{"formula": "8-cation-layer CeO₂(110) slab (fluorite, Fm-3m) in vacuum", "case": "with 1 H2O taken up on each face per 42 Å² cell", "xc": "r²SCAN+rVV10", "remark": "not checked against measurements; sensitive to the arrangement of H", "abs(E_vac(top face) − E_vac(bottom face)) [eV]": 0.04, "ionisation potential shift relative to the clean slab (measured from the bulk valence band maximum, averaged over the two faces) [eV]": 0.87}